When Ba3Ta2O3S4 in P63, #173 is calculated with DFT (r2SCAN), the formation energy is -2.42 eV/atom.
When hexagonal CdTe (+0.8% isotropic strain within the (10-10) plane) is calculated with MACE-MPA-0+D3(BJ) (machine-learned potential), the energy relative to the unstrained cell is 0.705 meV/atom and the mean in-plane stress, positive in tension is 0.402 GPa.